Computed values

Q: What does HSE06@PBE give for SrMgOS [R3m] (at 4 GPa)?
A: The theoretical bandgap is 3.44 eV.